SrPd2Si2 (I4/mmm, #139), r2SCAN lattice parameters and atomic positions by r2SCAN + SOC → product ρλ of resistivity and mean free path (constant mean free path, along a) 10.7 ×10⁻¹⁶ Ω m², product ρλ of resistivity and mean free path (constant mean free path, along c) 12.1 ×10⁻¹⁶ Ω m², product ρλ of resistivity and mean free path (constant mean free path, from the conductivity's mean over directions) 11.1 ×10⁻¹⁶ Ω m²
amorphous SiO2 on amorphous InGaZnO4, Si atom (bonded to 3 O at 1.55 to 1.56 Å; 5.0 Å from the defect's centre; 1.7 Å into the amorphous SiO2 from the interface) at an O vacancy with added H (charge +3; 1.2 Å into the amorphous InGaZnO4 from the interface) in a stack by DFT-HSE06 (remark: one small model of the interface; includes a wider rearrangement of the stack; atoms move off their sites; the passivant doesn't stay bonded at the defect) → intrinsic-atomic-orbital (IAO) charge of Si (ground state) 1.83 e
bare Ru(0001) slab, reacted SiH3(NiPr2) (split into C6H14NSi (on Ru) and 3 × H (on Ru)), adsorption density 0.99 nm⁻² by r2SCAN on r2SCAN+rVV10 geometries (remark: other products may be lower) → work function with the adsorbate 4.10 eV
NbI4* on Si-terminated NbSi2(10-12) by rev-vdW-DF2 (remark: the surface itself rearranges) → zero-point energy change on adsorption 0.02 eV, net Bader charge on the adsorbate -0.65 e, work function change on adsorption (one adsorbate per 1.53 nm²) -0.23 eV, highest harmonic wavenumber of the adsorbate 217 cm-1
SiC (F-43m), slip by 1/2[1-10] on (111), in the shuffle set, under 3% tensile strain along the plane's normal, counting the work against that constant stress by HSE06 on r2SCAN geometries (remark: not checked against measurements) → unstable stacking fault energy (also relaxed sideways) 3750 mJ/m²
gas-phase reaction CHBr3 → CHBr2 + Br by a collision-limit estimate on r2SCAN-D4//PBE0-D3(BJ) (remark: not checked against measurements) → log10 of an upper bound on the high-pressure rate constant in s⁻¹ (200 °C) -8.2, log10 of an upper bound on the high-pressure rate constant in s⁻¹ (300 °C) -3.7, log10 of an upper bound on the high-pressure rate constant in s⁻¹ (400 °C) -0.6
acetylacetone (enol) adsorbed on bare bixbyite In2O3(111), coverage 0.56 per nm², reacted: split into C5H7O2 (on In) and H (on O), 1 O-H bond opened by rev-vdW-DF2//r2SCAN+rVV10 (remark: other products may be lower) → reactive adsorption energy from the gas (negative if exothermic) -2.08 eV
the gas-phase dissociative electron attachment e⁻ + GeH2(NCMe) → GeH2⁻ + MeCN, NCMe: acetonitrile by CCSD(T)//ωB97X-D3(BJ) (remark: not checked against measurements) → thermochemical threshold energy at 0 K -0.43 eV
AlN(10-10), with one NH2 on each top Al and one H on each top N, reaction N-AlMe2* + H → N-AlMe* + CH4 (ligand's removal by a hydrogen atom; following N-H* + AlMe3 → N-AlMe2* + CH4; the grafted Al is bonded to one N and one NH2 of the surface), 0.93 nm² cell by ωB97M-V//r2SCAN+rVV10 (remark: not checked against measurements) → adsorption energy before reaction (negative if bound) -0.05 eV, reaction energy (from the separated reactants to the separated products) -0.96 eV, reaction energy (from the separated reactants to the adsorbed products, before desorption) -1.14 eV, desorption energy of the gaseous product 0.17 eV
Si vacancy on the Si/Ti-terminated (001) surface of C49 TiSi2, unreconstructed surface by PBEsol + transition-state theory with r2SCAN vibrations (remark: the same calculation in r2SCAN missed its lab check on pure metals' adatoms; this ideal face wouldn't be stable in equilibrium) → log10 of the defect's own diffusion coefficient in cm²/s at 300 °C (along [100]) -10.9, log10 of the surface mass-transport diffusivity δD in cm³/s at 100 °C (along [100], stoichiometric crystal) -37.2, log10 of the surface mass-transport diffusivity δD in cm³/s at 300 °C (along [100], stoichiometric crystal) -27.7, log10 of the surface mass-transport diffusivity δD in cm³/s at 400 °C (along [100], stoichiometric crystal) -25.1
Hf substitutional at the W site of freestanding single-layer 2H-WSe2 by r2SCAN+rVV10 (remark: such values missed their lab check) → transition level above valence band (+1/0) -0.18 eV, transition level below conduction band (+1/0) 1.88 eV, transition level relative to the vacuum level (+1/0) -5.52 eV, transition level above valence band (0/-1) 0.60 eV, transition level below conduction band (0/-1) 1.10 eV, transition level relative to the vacuum level (0/-1) -4.75 eV
dissociation of adsorbed NH2 into adsorbed NH and H on N-covered, Si-terminated tetragonal MoSi2(112) (9.7 N nm⁻²), A = 1.24 nm² by RPBE//rev-vdW-DF2 (remark: the surface itself rearranges; the layer has a lower arrangement that the search missed; the barrier may be too high, as the path starts above the reactants' lowest state; may include a further rebuilding of the surface; the barrier may be too low, as DFT didn't follow the whole path) → activation barrier from the adsorbed reactant 2.27 eV
clean NiSi(010) surface (indexed in Pnma with b as the shortest axis), surface Ni atom (bonded to 6 Si, and to Co of the adsorbate; 1.4 Å below the adsorbate-free surface's top heavy atom) beside intact adsorbed CoCp(CO)2, adsorption density 0.89 nm⁻² by PBEsol ΔSCF on r2SCAN+rVV10 geometries (remark: its lab check passed, but had no case like this; the thin slab distorts; the surface is metastable, as it has a lower form; partly dissociated, with a bond stretched by over 18%; a bond of the surface opens) → core-level Ni 2p3/2 binding-energy shift (relative to the substrate's own line) -0.27 eV
wurtzite GaN with Y on 16.7% of the cation sites, (0001) film at +3% biaxial strain, one quasi-random Ga40Y8N48 cell, lowest unconstrained path found for polarization reversal in 48 formula units by DFT-PBEsol (remark: not checked against measurements) → switching barrier 72.3 meV per formula unit
amorphous In-Ga-Zn oxide (In:Ga:Zn = 4:1:1), O atom (bonded to 3 In and 1 Zn; 3.04 Å from the defect) at interstitial H (charge +1; as a hydroxyl; nearest metals Zn at 2.3 Å, In at 2.6 Å, Ga at 2.7 Å, In at 2.7 Å and In at 2.9 Å) by DFT-r2SCAN (remark: such values missed their lab check; a learned potential made the glass; includes a lasting rearrangement of the glass) → quadrupole coupling C_Q of ¹⁷O -1.82 MHz, field-gradient asymmetry η 0.89
amorphous In-Ga-Zn oxide (In:Ga:Zn = 1:1:2), O atom (bonded to 2 In and 2 Zn; 2.89 Å from the defect) at interstitial H (charge -1; as a hydroxyl; nearest metals Zn at 2.3 Å, Zn at 2.5 Å, Zn at 2.6 Å, In at 2.9 Å and Zn at 2.9 Å) by DFT-r2SCAN (remark: not checked against measurements; a learned potential made the glass; it may ionize in a larger cell; metals trap two of the electrons, and in HSE06 such forms are almost never as stable as charge +1; includes a lasting rearrangement of the glass; without the cell's charged background, about 0.2 eV higher per unit of positive charge; with the core hole its sign may differ) → initial-state O 1s binding-energy shift (relative to its element's mean in the defect-free film) -0.06 eV, initial-state O 1s binding-energy shift (relative to the same atom without the defect) 0.10 eV
dissociation of adsorbed SiCl2OH into adsorbed SiCl2 and OH on the Si-terminated Mo3Si(110) surface by harmonic transition-state theory on r2SCAN+rVV10//rev-vdW-DF2 (remark: the same calculation in rev-vdW-DF2 missed its lab check on barriers) → log10 of the forward rate constant in s⁻¹ (200 °C) 5.9, log10 of the forward rate constant in s⁻¹ (300 °C) 7.0, log10 of the forward rate constant in s⁻¹ (400 °C) 7.8, log10 of the backward rate constant in s⁻¹ (300 °C, per site at unit coverages) 9.7
the reaction 1/3 IrAl(s) + Al(CH3)2Cl(g) → 1/3 AlCl3(s) + 1/3 IrAl3(s) + 1/2 C(s) + 3/2 CH4(g) by r2SCAN+rVV10//rev-vdW-DF2 (remark: this method missed its lab check, putting depositions too far uphill) → electronic reaction energy -1.44 eV, reaction free energy with each gas at 1 bar (200 °C) -1.29 eV, reaction free energy with each gas at 1 bar (300 °C) -1.27 eV, reaction free energy with each gas at 1 bar (400 °C) -1.24 eV
a shorted capacitor of polar (Pca21) Hf0.5Zr0.5O2 (001) between Mo(001) electrodes, 8 cation planes thick, ordered alloy, bcc Mo strained to fit the film, abrupt single-domain model, polarization counted from cubic fluorite by PBEsol on r2SCAN+rVV10 geometries (remark: the same calculation in HSE06 missed its lab check; the electrode is strained by up to 5.6%) → electron barrier (interface that the polarization points away from) 1.26 eV, electron barrier (interface that the polarization points toward) 1.51 eV, hole barrier (interface that the polarization points away from) 2.78 eV, hole barrier (interface that the polarization points toward) 2.53 eV
gas-phase reaction HfCpCl3 + B(OH)(OSiH3)2 → Hf(OB(OSiH3)2)CpCl2 + HCl, second reactant: a molecular model of boron's hydroxyl; surface modeled: silica by transition-state theory with Eckart tunneling on PW6B95-D3(BJ)//ωB97X-D3(BJ) (remark: not checked against measurements) → log10 of the rate constant in cm³ molecule⁻¹ s⁻¹ (100 °C, high-pressure limit) -19.9, log10 of the rate constant in cm³ molecule⁻¹ s⁻¹ (200 °C, high-pressure limit) -19.2, log10 of the rate constant in cm³ molecule⁻¹ s⁻¹ (300 °C, high-pressure limit) -18.7, log10 of the rate constant in cm³ molecule⁻¹ s⁻¹ (400 °C, high-pressure limit) -18.3
aqueous complexation reaction [Mn(H2O)6]³⁺ + F⁻ = [MnF(H2O)5]²⁺ + H2O by r2SCAN-D4/SMD//B3LYP-D4 with no outer waters (remark: the same calculation in ωB97M-V/SMD missed its lab check; the method's mean absolute error on like measurements is 8.8 log units) → log10 of the binding constant at 25 °C 31.2
the gas-phase reaction Ru(C6H6) + Si(OH)(NH2)3 → RuH(OSi(NH2)3)(C6H6), second reactant: a molecular model of a silanol on nitride; surface modeled: silicon nitride by transition-state theory with Eckart tunneling on ωB97M-V//ωB97X-D3(BJ) (ωB97X-V for some structures) (remark: not checked against measurements; another of the model's groups binds in the highest saddle, which may lie too low; needs a change of spin, so may be far slower; overstated, as the saddle lies below the reactants) → log10 of the rate constant in cm³ molecule⁻¹ s⁻¹ (100 °C, singlet path, high-pressure limit) -9.6, log10 of the rate constant in cm³ molecule⁻¹ s⁻¹ (200 °C, singlet path, high-pressure limit) -9.7, log10 of the rate constant in cm³ molecule⁻¹ s⁻¹ (300 °C, singlet path, high-pressure limit) -10.6, log10 of the rate constant in cm³ molecule⁻¹ s⁻¹ (400 °C, singlet path, high-pressure limit) -11.4
Si-substituted GaN (P63mc, Ga-site dopant fraction 2.08%, dopant density 9.2×10²⁰ cm⁻³), periodic neutral impurities, r2SCAN lattice of the undoped host, spin-orbit coupling neglected by LAK on r2SCAN geometries (remark: the same calculation in HSE06 missed its lab check) → calculated change in the band gap (undoped host with as many electrons in jellium) -0.016 eV, rise of the absorption edge (undoped host with as many electrons in jellium) 1.277 eV, optical effective mass (undoped host with as many electrons in jellium) 0.419 m_e, unscreened plasma energy (undoped host with as many electrons in jellium) 1.74 eV
amorphous In-Zn mixed oxide with a molar In-to-Zn ratio of 5:1, O atom (bonded to 3 In; 2.66 Å from the defect) at interstitial H (charge +1; as a hydroxyl; nearest metals Zn at 2.6 Å, In at 2.7 Å, Zn at 2.8 Å, In at 2.9 Å and In at 3.2 Å) by DFT-r2SCAN (remark: not checked against measurements; a learned potential made the glass; without the cell's charged background, about 0.2 eV higher per unit of positive charge; with the core hole its sign may differ) → initial-state O 1s binding-energy shift (relative to its element's mean in the defect-free film) -0.09 eV, initial-state O 1s binding-energy shift (relative to the same atom without the defect) 0.10 eV